cubic SrTiO3 (Pm-3m), Cd on Ti's site | DFT (r2SCAN) (remark: this charge state isn't settled) | Bader charge on Cd for defect charge state q = +1: 1.41 e